DFT results

Task: estimate the transition-state theory on optB88-vdW//r2SCAN+rVV10 result for MoF6 adsorbed on clean NiSi(010) (Pnma setting, b the shortest axis) (1.13 nm² cell) (remark: not checked against measurements; a lower, reacted state exists; the adsorbed molecule has a nearly broken bond; the slab has a lower form).
Answer: Arrhenius activation energy of molecular desorption (250 °C) 2.67 eV, log10 of the rate constant of molecular desorption in s⁻¹ (150 °C) -16.0, log10 of the rate constant of molecular desorption in s⁻¹ (250 °C) -9.9, log10 of the rate constant of molecular desorption in s⁻¹ (350 °C) -5.8 and log10 of the rate constant of molecular desorption in s⁻¹ (450 °C) -2.9

Q: What does transition-state theory on r2SCAN+rVV10 give for bis(ethylcyclopentadienyl)ruthenium adsorbed on a full inhibitor layer of pinacolborane (bound by HBpin → BC6H12O2* + ½ H2; 2.5 per nm²) on clean (0001) facet of Ru (1.57 nm² cell) (remark: not checked against measurements; with estimated vibrations)?
A: The Arrhenius activation energy of molecular desorption (250 °C) is 0.54 eV, the log10 of the prefactor of molecular desorption in s⁻¹ (250 °C) is 18.2, the log10 of the rate constant of molecular desorption in s⁻¹ (150 °C) is 11.8 and the log10 of the rate constant of molecular desorption in s⁻¹ (250 °C) is 13.0.

Task: estimate the transition-state theory on HSE06-D3(BJ)//r2SCAN+rVV10 result for (ethylcyclopentadienyl)(pyrrolyl)ruthenium adsorbed on a full inhibitor layer of (dimethylamino)trimethylsilane (bound by SiMe3(NMe2) + H* → SiC3H9* + C2H7N; 2.8 per nm²), less one molecule per cell, on amorphous SiO2 with 4.1 OH per nm² (1.45 nm² cell) (remark: not checked against measurements; one patch of a glass that a learned potential made; the slab has a lower form; with estimated vibrations).
Answer: Arrhenius activation energy of molecular desorption (250 °C) 0.67 eV, log10 of the rate constant of molecular desorption in s⁻¹ (150 °C) 9.9, log10 of the rate constant of molecular desorption in s⁻¹ (250 °C) 11.5 and log10 of the rate constant of molecular desorption in s⁻¹ (350 °C) 12.5

Q: What does transition-state theory on r2SCAN+rVV10 give for bis(ethylcyclopentadienyl)ruthenium adsorbed on a full inhibitor layer of aniline (bound by aniline + OH* → C6H6N* + H2O; 4.3 per nm²) on amorphous InGaZnO₄ film surface with an areal OH density of 6.9/nm² (1.16 nm² cell) (remark: not checked against measurements; one patch of a glass that a learned potential made; the slab has a lower form; with estimated vibrations)?
A: The Arrhenius activation energy of molecular desorption (250 °C) is 0.65 eV, the log10 of the prefactor of molecular desorption in s⁻¹ (250 °C) is 18.2, the log10 of the rate constant of molecular desorption in s⁻¹ (150 °C) is 10.4, the log10 of the rate constant of molecular desorption in s⁻¹ (250 °C) is 12.0 and the log10 of the rate constant of molecular desorption in s⁻¹ (350 °C) is 12.9.

Q: What does transition-state theory on optB88-vdW//r2SCAN+rVV10 give for Mo(C6H6)2 adsorbed on a full inhibitor layer of butanethiol (bound by BuSH → C4H9S* + ½ H2; 6.1 per nm²) on clean (110) facet of W (1.48 nm² cell) (remark: not checked against measurements; a structure isn't fully relaxed; with estimated vibrations)?
A: The Arrhenius activation energy of molecular desorption (250 °C) is 0.64 eV, the log10 of the rate constant of molecular desorption in s⁻¹ (150 °C) is 8.8, the log10 of the rate constant of molecular desorption in s⁻¹ (250 °C) is 10.3 and the log10 of the rate constant of molecular desorption in s⁻¹ (350 °C) is 11.3.

Task: estimate the transition-state theory on optB88-vdW//r2SCAN+rVV10 result for H2 adsorbed on β-Si3N4(0001) with 6.0 OH and 6.0 NH per nm², carrying the product of O-H* + Mo(PhEt)2 → O-Mo(PhEt)(PhEt·H)* (1.50 nm² cell) (remark: not checked against measurements; the reference surface relaxed to a lower form; the slab has a lower form).
Answer: Arrhenius activation energy of molecular desorption (250 °C) 0.01 eV, log10 of the rate constant of molecular desorption in s⁻¹ (150 °C) 12.6, log10 of the rate constant of molecular desorption in s⁻¹ (250 °C) 12.7, log10 of the rate constant of molecular desorption in s⁻¹ (350 °C) 12.7 and log10 of the rate constant of molecular desorption in s⁻¹ (450 °C) 12.7

Q: What does transition-state theory on optB88-vdW//r2SCAN+rVV10 give for Si3H8 adsorbed on amorphous HfO2 with 6.7 OH per nm² (1.19 nm² cell) (remark: not checked against measurements; one patch of a glass that a learned potential made)?
A: The Arrhenius activation energy of molecular desorption (250 °C) is 0.77 eV, the log10 of the rate constant of molecular desorption in s⁻¹ (150 °C) is 7.8, the log10 of the rate constant of molecular desorption in s⁻¹ (250 °C) is 9.6, the log10 of the rate constant of molecular desorption in s⁻¹ (350 °C) is 10.8 and the log10 of the rate constant of molecular desorption in s⁻¹ (450 °C) is 11.6.

Q: What does transition-state theory on rev-vdW-DF2//r2SCAN+rVV10 give for HfCl4 adsorbed on a full inhibitor layer of acetic acid (bound by AcOH + OH* → C2H3O2* + H2O; 4.5 per nm²), less one molecule per cell, on hydroxylated monoclinic ZrO₂(1̄11) facet bearing 4.5 bridging OH groups per square nanometer (1.33 nm² cell) (remark: not checked against measurements; with estimated vibrations)?
A: The Arrhenius activation energy of molecular desorption (250 °C) is 1.73 eV, the log10 of the rate constant of molecular desorption in s⁻¹ (150 °C) is -3.4, the log10 of the rate constant of molecular desorption in s⁻¹ (250 °C) is 0.6 and the log10 of the rate constant of molecular desorption in s⁻¹ (350 °C) is 3.2.

Q: What does transition-state theory on optB88-vdW//r2SCAN+rVV10 give for Mo(CO)6 adsorbed on a full inhibitor layer of aniline (bound by aniline → C6H6N* + ½ H2; 4.5 per nm²), less one molecule per cell, on clean TiN (100) facet (1.78 nm² cell) (remark: not checked against measurements; its electronic state is in doubt; with estimated vibrations)?
A: The Arrhenius activation energy of molecular desorption (250 °C) is 0.63 eV, the log10 of the rate constant of molecular desorption in s⁻¹ (150 °C) is 8.8, the log10 of the rate constant of molecular desorption in s⁻¹ (250 °C) is 10.3 and the log10 of the rate constant of molecular desorption in s⁻¹ (350 °C) is 11.3.

Task: estimate the transition-state theory on rev-vdW-DF2//r2SCAN+rVV10 result for HfCl4 adsorbed on a full inhibitor layer of aniline (bound by aniline → C6H6N* + H*; 2.7 per nm²) on bare amorphous Al2O3 (1.11 nm² cell) (remark: not checked against measurements; one patch of a glass that a learned potential made; with estimated vibrations).
Answer: Arrhenius activation energy of molecular desorption (250 °C) 0.98 eV, log10 of the rate constant of molecular desorption in s⁻¹ (150 °C) 7.0, log10 of the rate constant of molecular desorption in s⁻¹ (250 °C) 9.2 and log10 of the rate constant of molecular desorption in s⁻¹ (350 °C) 10.7

Q: What does transition-state theory on rev-vdW-DF2//r2SCAN+rVV10 give for MoO2Cl2 adsorbed on a full inhibitor layer of bis(dimethylamino)dimethylsilane (bound by SiMe2(NMe2)2 → SiC4H12N* + C2H6N*; 1.3 per nm²) on bare C54-TiSi2(001) (1.57 nm² cell) (remark: not checked against measurements; the slab has a lower form; with estimated vibrations)?
A: The Arrhenius activation energy of molecular desorption (400 °C) is 4.36 eV, the log10 of the rate constant of molecular desorption in s⁻¹ (250 °C) is -24.2, the log10 of the rate constant of molecular desorption in s⁻¹ (400 °C) is -14.8 and the log10 of the rate constant of molecular desorption in s⁻¹ (550 °C) is -8.8.

Task: estimate the transition-state theory on ωB97M-V//r2SCAN+rVV10 result for methoxo(methyl)bis(methylcyclopentadienyl)hafnium adsorbed on 2×1 reconstruction of Si(100) with one OH and one H coadsorbed on each dimer and OH at the same end of every dimer in a row (1.18 nm² cell) (remark: not checked against measurements).
Answer: Arrhenius activation energy of molecular desorption (250 °C) 1.02 eV, log10 of the rate constant of molecular desorption in s⁻¹ (150 °C) 7.9, log10 of the rate constant of molecular desorption in s⁻¹ (250 °C) 10.3, log10 of the rate constant of molecular desorption in s⁻¹ (350 °C) 11.9 and log10 of the rate constant of molecular desorption in s⁻¹ (450 °C) 13.0

Task: estimate the transition-state theory on optB88-vdW//r2SCAN+rVV10 result for AlCl3 adsorbed on a full inhibitor layer of (dimethylamino)trimethylsilane (bound by SiMe3(NMe2) → SiC5H14N* + ½ H2; 2.0 per nm²), less one molecule per cell, on clean (110) facet of Mo (1.54 nm² cell) (remark: not checked against measurements; with estimated vibrations).
Answer: Arrhenius activation energy of molecular desorption (250 °C) 2.82 eV, log10 of the rate constant of molecular desorption in s⁻¹ (150 °C) -16.7, log10 of the rate constant of molecular desorption in s⁻¹ (250 °C) -10.2 and log10 of the rate constant of molecular desorption in s⁻¹ (350 °C) -5.9

Q: What does transition-state theory on optB88-vdW//r2SCAN+rVV10 give for bis(ethylcyclopentadienyl)ruthenium adsorbed on a full inhibitor layer of aniline (bound by aniline + OH* → C6H6N* + H2O; 2.7 per nm²) on native oxide of molybdenum, modeled as amorphous MoO₃ with 4.1 OH per nm² (1.46 nm² cell) (remark: not checked against measurements; one patch of a glass that a learned potential made; with estimated vibrations)?
A: The Arrhenius activation energy of molecular desorption (250 °C) is 1.16 eV, the log10 of the rate constant of molecular desorption in s⁻¹ (150 °C) is 4.4, the log10 of the rate constant of molecular desorption in s⁻¹ (250 °C) is 7.0 and the log10 of the rate constant of molecular desorption in s⁻¹ (350 °C) is 8.8.

Task: estimate the transition-state theory on optB88-vdW//r2SCAN+rVV10 result for MoOCl4 adsorbed on clean TiC (100) facet (1.21 nm² cell) (remark: not checked against measurements).
Answer: Arrhenius activation energy of molecular desorption (250 °C) 3.56 eV, log10 of the rate constant of molecular desorption in s⁻¹ (150 °C) -23.7, log10 of the rate constant of molecular desorption in s⁻¹ (250 °C) -15.5, log10 of the rate constant of molecular desorption in s⁻¹ (350 °C) -10.0 and log10 of the rate constant of molecular desorption in s⁻¹ (450 °C) -6.1

Q: What does transition-state theory on r2SCAN+rVV10 give for tricarbonyl(trimethylenemethane)ruthenium adsorbed on a full inhibitor layer of aniline (bound by aniline → C6H6N* + ½ H2; 3.4 per nm²), less one molecule per cell, on clean WC(0001) (W-terminated) (0.88 nm² cell) (remark: not checked against measurements; the layer has a lower form; with estimated vibrations)?
A: The Arrhenius activation energy of molecular desorption (250 °C) is 1.93 eV, the log10 of the prefactor of molecular desorption in s⁻¹ (250 °C) is 20.2, the log10 of the rate constant of molecular desorption in s⁻¹ (150 °C) is -2.8, the log10 of the rate constant of molecular desorption in s⁻¹ (250 °C) is 1.6 and the log10 of the rate constant of molecular desorption in s⁻¹ (350 °C) is 4.6.